SevenNet-l3i5 (machine-learned potential) predicts that Ru_V in A15 V₃Co (1 in every 24 substituted) has a ΔE_sub of -0.24 eV. vdW-DF-C09 predicts that Al_Ag[0] (5-fold site) in BaAg₂Al₂ (#129) (30-atom simulation cell) has a density of electronic states g(E) within roughly 0.4 eV on either side of the Fermi level of 0.553 states/eV per atom.